Computed values

The (110) surface of Co1 Fe1 (Pm-3m, cubic) (11.9-Å-thick slab) was studied in DFT (PBEsol), where its work function equals 4.96 eV. Within PET-OMat-S (machine-learned potential), the (10-10) surface of Co2 Rh1 (P-3m1, trigonal) (11.3-Å-thick slab) is found to have a surface energy of 2.27 J/m². Within DFT (PBE), the (001) surface of Nb1 Si4 W1 (I41/amd, tetragonal) (16.0-Å-thick slab) is found to have a density of states within about 0.2 eV of the Fermi level of 0.361 states/eV per atom. A neutral Se interstitial in ZrSeTe (P3m1) (27-atom cell, from the pure elements) was studied in rev-vdW-DF2 (remark: doubtful: it includes the strain energy of another functional's geometry), where its defect formation energy equals 2.05 eV. A Bi_{Se} center in Hf1 S5 Se1 Zr2 (P3m1, trigonal) (1-in-4 replacement) was studied in PBE+D3(BJ), where its substitution energy equals 2.24 eV. The (010) surface of Ti1 W7 (Cmmm, orthorhombic) (4.5-Å-thick slab) was studied in r2SCAN meta-GGA, where its work function equals 4.67 eV. Within DFT (PBEsol), Au1 Pd1 (R-3m, rhombohedral) is found to have a lattice constant a of 2.818 Å, a lattice constant c of 13.74 Å, a density of 15.99 g/cm³, a mean distance to the nearest neighbour of 2.809 Å and a shortest distance between two atoms of 2.809 Å. WO3 (Cmcm) was studied in DFT (PBE), where its calculated widest gap near the Fermi level equals 1.543 eV and its calculated gap between filled and empty levels equals 1.543 eV. In experiments on WO3 (P21/c), the band gap is 2.7 eV (n-type). Within MACE-MPA-0 (machine-learned potential), ZrSiC2 (P63mc) is found to have a volume of 13.5 Å³ per atom. Si4Sn3Ge (P-43m) was studied in DFT (PBEsol), where its volume equals 25.5 Å³ per atom. Within DFT (PBE), a freestanding sheet of In1 Sb1 (P4/nmm, tetragonal) (1L nanosheet) is found to have a calculated band gap of 0.00 eV. When bulk In1 Sb1 (cubic, F-43m) is measured, the band gap is 0.18 eV (300 K). Within PET-OMat-S (machine-learned potential), a Si_{Pt}⁰ center (site 1 of 2) in La1 Pt4 Si4 Y1 (Cmmm, orthorhombic) (30-atom cell, chemical potentials of the pure elements) is found to have a defect formation energy of 1.06 eV. Within DFT (PBE), the (110) surface of ordered Hf0.5Ti0.5N (P4/mmm, tetragonal) (8.8-Å-thick slab) is found to have a work function of 2.29 eV. A H_{i}⁰ center in Au2 Se4 Sr1 (I41/a, tetragonal) (28-atom cell, chemical potentials of the pure elements) was studied in DFT-LDA, where its defect formation energy equals 0.46 eV. Within r2SCAN+D3(BJ), Cl1 Cs1 I1 Tl1 (P4mm, tetragonal) (remark: doubtful) is found to have a hole mass (harmonic mean over directions) of 0.495 m_e. Ba2 O6 Ti1 Zr1 (Fm-3m, cubic) was studied in SevenNet-0 (machine-learned potential), where its volume equals 14.2 Å³ per atom. Within DFT (PBE), the (11-20) surface of TaNbC (P3m1) (7.8 Å film) is found to have a work function of 3.49 eV. KH3F4 (R-3c) was studied in HSE06@PBE, where its calculated widest gap near the Fermi level equals 9.621 eV and its calculated gap between filled and empty levels equals 9.621 eV. Hf1 O9 Sn1 Sr3 Zr1 (Amm2, orthorhombic) was studied in r2SCAN meta-GGA (remark: doubtful: it includes the strain energy of another functional's geometry), where its energy of mixing from Sr3ZrSn2O9 and Sr3ZrHf2O9 in the Cmmm structure equals -5.158 meV/atom. Ga1 In1 O3 (R3c, rhombohedral) was studied in DFT (PBEsol), where its static permittivity equals 14.9. Within PET-MAD-S 1.6 (machine-learned potential), ordered GaP0.8As0.2 (Cm, monoclinic) is found to have a volume of 20.7 Å³ per atom. Within MACE-MPA-0+D3(BJ) (machine-learned potential), GaAl3As3Sb (Cm) is found to have a volume of 24.0 Å³ per atom. The (100) surface of Ga1 In1 S1 Te1 (Pmn21, orthorhombic) (8.2-Å-thick slab) was studied in PET-OMAD-S (machine-learned potential), where its surface energy equals 0.24 J/m². Ge1 O6 Si1 Sn1 (P1, triclinic) was studied in DFT (PBE), where its mean electron mass equals 0.50 electron masses. Within HSE06@PBE, the (100) surface of Zn2CdS3 (Cmc21) (17.8 Å film) is found to have an ionization potential of 6.95 eV. The (010) surface of ordered Sc0.75Al0.25N (C2/m, monoclinic) (4.6-Å-thick slab) was studied in DFT (PBEsol), where its surface energy equals 3.07 J/m². The (110) surface of rocksalt YSb (Fm-3m, cubic) (10.8-Å-thick slab) was studied in DFT (PBEsol), where its work function equals 4.06 eV. Al1 Mo3 W2 (Pm, monoclinic) was studied in EAM (force field), where its bulk modulus equals 216 GPa. Cs1 O1 Tl1 (P-1, triclinic) was studied in r2SCAN0, where its calculated band gap equals 3.16 eV. Within DFT-LDA, the (110) surface of gamma-CuCl (7.7-Å-thick slab) (remark: doubtful: the cells may differ in a second way, such as a distortion that only some of them made, so their differences needn't come from the stated change) is found to have an ionization potential of 5.58 eV. Within RPBE, RbCdF3 (Pm-3m) is found to have a bulk modulus of 47 GPa. In the lab, it shows a bulk modulus of 61.4 GPa (adiabatic). An Au_{Ag} center in Ag (Fm-3m, cubic) (1-in-27 replacement) was studied in SCAN (remark: doubtful: it includes the strain energy of another functional's geometry), where its substitution energy equals -0.30 eV.